HfZrS3 (C2/m) | hybrid DFT (HSE06) | calculated band gap: 0.00 eV
ScMg2Ru (Immm) | DFT (r2SCAN) | calculated band gap: 0.00 eV
Rb2Np3HfO12 (R-3m) | DFT (r2SCAN) | calculated band gap: 1.68 eV
Ba5PbP2 (I4/mcm) | hybrid DFT (HSE06) | calculated band gap: 0.17 eV
AgC2N2H4S (P-1) | hybrid DFT (HSE06) | calculated band gap: 4.31 eV
Ba2Ir3O10 (C2/m) | hybrid DFT (HSE06) | calculated band gap: 0.67 eV
PSI (P212121) | hybrid DFT (HSE06) | calculated band gap: 2.92 eV
Ca4AgAuN2 (Amm2) | hybrid DFT (HSE06) | calculated band gap: 0.00 eV
CsTlGe2F6 (C2/c) | DFT (r2SCAN) | calculated band gap: 3.74 eV
Ca4AuBi (P21/m) | hybrid DFT (HSE06) | calculated band gap: 0.00 eV
CrNbS4 (P2/m) | r2SCAN+rVV10 | calculated band gap: 0.00 eV
U2PH2S (P-3m1) | DFT (r2SCAN) | calculated band gap: 0.00 eV
EuOs2P2 (I4/mmm) | hybrid DFT (HSE06) | calculated band gap: 0.00 eV
CeNiV2O8 (P-3m1) | hybrid DFT (HSE06) | calculated band gap: 3.08 eV
Na2SeO4 (Fddd) | hybrid DFT (HSE06) | calculated band gap: 5.65 eV
SrHg(SeO3)2 (R-3) | hybrid DFT (HSE06) | calculated band gap: 3.59 eV
Ba2Si (Pnma) | hybrid DFT (HSE06) | calculated band gap: 0.30 eV
ScZr2Ga9 (P4/mmm) | DFT (r2SCAN) | calculated band gap: 0.00 eV
CuC3N7H4 (P-1) | hybrid DFT (HSE06) | calculated band gap: 2.49 eV
WMo2Cl12 (P-31m) | hybrid DFT (HSE06) | calculated band gap: 1.59 eV
CsTlAsH (P3m1) | hybrid DFT (HSE06) | calculated band gap: 1.25 eV
C10H9ClN2O6 (P-1) | hybrid DFT (HSE06) | calculated band gap: 3.90 eV
Na2Fe(SO4)2·4H2O (P21/c) | hybrid DFT (HSE06) | calculated band gap: 4.36 eV
Cu2RhSe2S (C2/m) | hybrid DFT (HSE06) | calculated band gap: 0.00 eV